Q: What does MEAM (force field) give for the Fe7Co(100) surface [I4/mmm] (thickness t = 4.0 Å)?
A: The surface energy is 2.30 J/m².